Calculated properties

Within DFT-r2SCAN, GdVO4 in Ia-3d (remark: the magnetic order is undecided) is found to have a magnetic moment per atom of 0.0 μB per atom.

Within r2SCAN+rVV10, the (001) surface of ZnNiP2S6 in P21/c is found to have a γ_surf of 0.1 J m⁻².

Within DFT-r2SCAN, NbRh in Pmma is found to have a ΔHf of -0.4 eV atom⁻¹.

Within r2SCAN+rVV10, the (110) facet of Os2HfSn in Fm-3m is found to have a γ_surf of 2.6 J m⁻².

Ce2Ta4C5 in C2/m was studied in DFT-r2SCAN, where its mass density equals 11.87 g/cc, its energy above the convex hull of competing phases equals -7 meV/atom, its crystal binding energy relative to isolated atoms equals 7.71 eV atom⁻¹ and its DOS at the Fermi level equals 0.52 per eV per atom.

Within DFT-r2SCAN, ZnNi2O3(O2) in C2/m (remark: the magnetic order is undecided) is found to have a maximum on-site magnetic moment of 1.18 μB, a volume magnetization μ0M of 0.27 T, a magnitude of the spin polarization at the Fermi level of 100 % and an E(lowest non-FM order) − E(FM) of 4 meV per magnetic atom.

NaW3Si6 in P4/mmm was studied in r2SCAN+rVV10, where its mass density equals 8.14 g/cc, its energy above the convex hull of competing phases equals 68 meV/atom, its crystal binding energy relative to isolated atoms equals 5.76 eV atom⁻¹ and its DOS at the Fermi level equals 0.32 per eV per atom.

The (131) facet of YRhGe2 in Cmcm was studied in DFT-r2SCAN (remark: on (131), next to Rh), where its r2SCAN activation energy for dissociation of adsorbed H2 equals 0.13 eV and its r²SCAN transition state energy for dissociative chemisorption of H2 equals -0.08 eV.

Cu5AuGa2Al4O12 in P2/m was studied in HSEsol, where its calculated VBM–CBM gap equals 3.0 eV.

MnFe3Si4 in R3 was studied in DFT-r2SCAN, where its modulus of elasticity in shear equals 115 GPa and its E equals 292 GPa.

Within DFT-r2SCAN, Na6TiO4(O2)2 in P21/m is found to have a mean atomic volume of 14 Å³ per atom.

CaZnWO5 in C2/m was studied in DFT-HSE06, where its calculated minimum direct energy gap equals 4.59 eV and its calculated band gap with SOC equals 4.57 eV.